## Ti5S8 (Pm)
r2SCAN+rVV10 results
electrons per atom (filled shells, Ti 3d): 2.8
band centre from the Fermi level (filled shells, Ti 3d): -3.34 eV
electrons per atom (filled shells, S 3p): 4.6
band centre from the Fermi level (filled shells, S 3p): -4.00 eV

## Sc3IrCu2 (P-3m1)
r²SCAN results
plasma frequency: 4.11 eV
rms Fermi velocity: 4.24 ×10⁵ m/s
resistivity times mean free path: 12.9 ×10⁻¹⁶ Ω m²
lowest plasma frequency: 3.84 eV
highest plasma frequency: 4.24 eV
resistivity times mean free path along best axis: 12.0 ×10⁻¹⁶ Ω m²

## ScMg2ZrAg2Au2 (P-4m2)
r²SCAN results
states at Fermi level with spin-orbit coupling: 0.59 per eV per atom

## double perovskite LiNd2OsO6
r²SCAN results
sizes of spin moments without 4f moments (with spin-orbit coupling, Os): 1.31 μB